DFT results

crystal; symmetry; case; theory; remark; result; lab value
rock-salt magnesia; -; -; GW (G0W0 from PBE); -; theoretical direct band gap 7.205 eV; band gap = 7.6 eV
L10 titanium aluminide; -; -1.5% (001) biaxial strain; DFT (PBEsol); without LO-TO splitting; maximum zone-center phonon frequency (no LO-TO splitting) 310 cm-1; -
indium(I) iodide; Cmcm; under an applied pressure of 3 GPa; DFT-LDA; -; hole effective mass (harmonic mean over directions) 0.095 m₀; -
purple plague (AuAl2); Fm-3m; +2% biaxial strain in the (001) plane, other dimensions held; DFT (PBEsol); -; "average distance from each atom to its closest neighbor 2.634 Å; shortest bond length from Al to its first coordination sphere 2.634 Å; distance from Al to its farthest first-shell neighbor 2.634 Å"; -